First-principles data

the gas-phase reaction Al(NH2)2(NMe2) → Al(NH2)(NMe2) + NH2 | PBE0-D3(BJ) (remark: not checked against measurements) | bond strength as the dissociation enthalpy at T = 298 K 426.8 kJ/mol | reaction entropy change at 298 K, 1 bar 160 J/(mol K)
pristine Mo(110), O atom (in C4O4W; bonded to C and W) of the adsorbed product of the step W(CO)5* → W(CO)4* + CO* (earlier: W(CO)6 dissociates at its bond to CO), coverage 0.89 × 10¹⁴ cm⁻² | PBEsol ΔSCF on r²SCAN+rVV10 geometries (remark: its lab check passed, but had no case like this; the product may have lower forms) | BE(O 1s) relative to the Fermi edge with single-line experimental calibration 531.22 eV
bare, unpassivated (110) RuAl, Br atom (bonded to 2 Ru of the surface) of adsorbed atomic Br, coverage 1.00 × 10¹⁴ cm⁻² | r²SCAN ΔSCF on r²SCAN+rVV10 geometries (remark: not checked against measurements) | chemical shift of the bromine 3d5/2 binding energy relative to bromine bonded to hydrogen in HBr vapour, corrected by adding the work function of the adsorbate-free surface -3.74 eV | initial-state contribution to the Br 3d5/2 core-level shift relative to Br bonded to H in gas-phase HBr, with the work function of the adsorbate-free surface added 0.33 eV | final-state contribution to the Br 3d5/2 core-level shift relative to Br bonded to H in gas-phase HBr, with the work function of the adsorbate-free surface added -4.07 eV
ferroelectric LiNbO3 [R3c], Ni on Li's site | r2SCAN | Q_Bader(Ni), q = +3 1.59 e | Q_Bader(Ni), q = +1 1.33 e | Q_Bader(Ni), q = -1 0.59 e